compound; space group; theory; remark; highest zone-center phonon frequency [cm-1]
Zr4N5; C2/m; MACE-MPA-0 (machine-learned potential); without LO-TO splitting; 654